Simulation summary

Formula & Symmetry & Theory & Remark & Mixing enthalpy with respect to Pm-3m TiCo and Pm-3m AlCo [meV per atom] \\
\hline
intermetallic TiAlCo2 & #123 & r2SCAN & doubtful & -46.40 \\